First-principles data

With GGA-PBE, we obtain for Cu3Zn (Pmmm) an electronic density of states near the Fermi level (within about 0.2 eV) of 0.297 states/eV per atom.
Calculations on the β1-NiZn(110) surface (5.8 Å thick film) with GGA-PBEsol yield an electronic density of states near the Fermi level (within about 0.2 eV) of 0.457 states/eV per atom.
With GGA-PBE, we obtain for the PtPd(110) surface (I4_1/amd) (7.0 Å thick film) an electronic density of states near the Fermi level (within about 0.2 eV) of 2.024 states/eV per atom.
Calculations on AuGa2 (Fm-3m) with PBE+D3(BJ) yield an electronic density of states near the Fermi level (within about 0.2 eV) of 0.319 states/eV per atom and a mean Fermi velocity ⟨v_F⟩ of 11.77 10⁵ m/s.
Calculations on the (001) surface of ZrTi4N5 (Immm) (15.3 Å film) with GGA-PBE yield an electronic density of states near the Fermi level (within about 0.2 eV) of 0.459 states/eV per atom.
Calculations on a (010) film of AuSe (about 8 Å thick) with GGA-PBEsol yield an electronic density of states near the Fermi level (within about 0.2 eV) of 0.283 states/eV per atom.
Calculations on the L12 PdCu3(111) surface (4.2 Å thick film) with GGA-PBEsol (remark: doubtful) yield an electronic density of states near the Fermi level (within about 0.2 eV) of 0.444 states/eV per atom.
With vdW-DF-cx, we obtain for SrCd2PSb (P3m1) an electronic density of states near the Fermi level (within about 0.2 eV) of 0.031 states/eV per atom.
Calculations on the RuNiGe4(11-20) surface (R-3m) (6.1 Å thick film) with r²SCAN yield an electronic density of states near the Fermi level (within about 0.2 eV) of 0.491 states/eV per atom.
With rev-vdW-DF2, we obtain for the RuCuAl4(100) surface (I422) (5.9 Å thick film) an electronic density of states near the Fermi level (within about 0.2 eV) of 0.634 states/eV per atom.
Calculations on MoP2 (Cmc2_1) with GGA-PBE yield an electronic density of states near the Fermi level (within about 0.2 eV) of 0.166 states/eV per atom.
Calculations on the PaPt3(0001) surface (P6_3/mmc) (10.1 Å thick film) with GGA-PBEsol yield an electronic density of states near the Fermi level (within about 0.2 eV) of 0.694 states/eV per atom.
With WC, we obtain for the TaCu(11-20) surface (R-3m) (8.4 Å thick film) an electronic density of states near the Fermi level (within about 0.2 eV) of 0.894 states/eV per atom.
With DFT-LDA, we obtain for a slab model of the (110) surface of LiAl (thickness ≈ 11 Å, Cd substituted for the outermost Li) (remark: doubtful) an electronic density of states near the Fermi level (within about 0.2 eV) of 0.348 states/eV per atom.
With DFT-LDA, we obtain for a (001) film of HfPdSi (about 11 Å thick, with Ni for the outermost Si) an electronic density of states near the Fermi level (within about 0.2 eV) of 0.716 states/eV per atom.
With GGA-PBE, we obtain for the (101) surface of CuAl2-type Ta2Ni (I4/mcm) (5.8 Å film) an electronic density of states near the Fermi level (within about 0.2 eV) of 1.181 states/eV per atom.
Calculations on Sr2TiNbO6 (I4/m) with GGA-PBE yield an electronic density of states near the Fermi level (within about 0.2 eV) of 0.227 states/eV per atom.
Calculations on the TiRh(11-20) surface (R-3m) (5.9 Å thick film) with GGA-PBE yield an electronic density of states near the Fermi level (within about 0.2 eV) of 1.020 states/eV per atom.
Calculations on the (110) surface of HfTiN2 (P4/mmm) (8.7 Å film) with GGA-PBE yield an electronic density of states near the Fermi level (within about 0.2 eV) of 0.439 states/eV per atom.
With AM05, we obtain for the SrAg2(110) surface (Imma) (6.2 Å thick film) an electronic density of states near the Fermi level (within about 0.2 eV) of 0.392 states/eV per atom.
Calculations on an ultrathin sheet of 2H-TaS2 (4 layers thick) with vdW-DF-C09 yield an electronic density of states near the Fermi level (within about 0.2 eV) of 0.745 states/eV per atom.
Calculations on the SnSb(100) surface (I-4m2) (9.1 Å thick film) with optB88-vdW yield an electronic density of states near the Fermi level (within about 0.2 eV) of 0.455 states/eV per atom.
With r²SCAN, we obtain for an ultrathin sheet of SnSTe (P3m1) (1-layer) an electronic density of states near the Fermi level (within about 0.2 eV) of 0.299 states/eV per atom.
With DFT-LDA, we obtain for the orthorhombic PtSi(100) surface (5.6 Å thick film) an electronic density of states near the Fermi level (within about 0.2 eV) of 0.553 states/eV per atom.
With GGA-PBE, we obtain for the (010) surface of Ni2GeSi (Pmn21) (16.2 Å film) an electronic density of states near the Fermi level (within about 0.2 eV) of 0.446 states/eV per atom.
With DFT-LDA, we obtain for the TiVCo2Si2(100) surface (Pmn2_1) (3.6 Å thick film) an electronic density of states near the Fermi level (within about 0.2 eV) of 1.130 states/eV per atom.
Calculations on the TiCrC2(10-10) surface (R-3m) (3.4 Å thick film) with GGA-PBEsol (remark: doubtful) yield an electronic density of states near the Fermi level (within about 0.2 eV) of 0.844 states/eV per atom.
Calculations on MgAl5 (C2/m) with PBE+D3 yield an electronic density of states near the Fermi level (within about 0.2 eV) of 0.369 states/eV per atom.
With RPBE, we obtain for an ultrathin sheet of VSSe (P3m1) (2 layers thick) an electronic density of states near the Fermi level (within about 0.2 eV) of 0.765 states/eV per atom.
With GGA-PBE, we obtain for the TaWMo(11-20) surface (P3m1) (9.1 Å thick film) an electronic density of states near the Fermi level (within about 0.2 eV) of 0.736 states/eV per atom.
Calculations on the VW2Si6(001) surface (Fmmm) (6.8 Å thick film) with GGA-PBE yield an electronic density of states near the Fermi level (within about 0.2 eV) of 0.740 states/eV per atom.
With GGA-PBEsol, we obtain for the Ru2PAs(100) surface (Pmn2_1) (9.6 Å thick film) an electronic density of states near the Fermi level (within about 0.2 eV) of 0.687 states/eV per atom.